{"compound": "rhombohedral CaCoCu2", "space_group": "R3m", "method": "r2SCAN", "ΔH_f [eV atom⁻¹]": 0.1}
{"compound": "tetragonal LaCd2SnGe", "space_group": "I4mm", "method": "PBEsol", "ΔH_f [eV atom⁻¹]": -0.4}